First-principles data

Q: What does PET-OMAD-S (machine-learned potential) give for NbZnF₆ (space group P312, no. 149) (+0.8% (0001) biaxial strain)?
A: The lowest optical phonon at the zone centre (negative if imaginary) is 104.3 cm⁻¹.

Task: estimate the PET-OMat-S (machine-learned potential) result for ordered ScTe₀.₅S₀.₅ (space group R3m, no. 160).
Answer: lowest optical phonon at the zone centre (negative if imaginary) 137.8 cm⁻¹

Task: estimate the DFT-PBEsol result for Y₂NO (space group R3̄m, no. 166).
Answer: lowest optical phonon at the zone centre (negative if imaginary) 159.1 cm⁻¹, resistivity from phonons at 300 K (in the basal plane) 12.33 μΩ cm, resistivity from phonons at 300 K (along c) 13.62 μΩ cm, electron-phonon coupling constant λ 0.385 and electrons' mean free path at 300 K 10.03 nm

Q: What does DFT-PBEsol give for In₄NP₃ (space group Amm2, no. 38)?
A: The lowest optical phonon at the zone centre (negative if imaginary) is 46.55 cm⁻¹.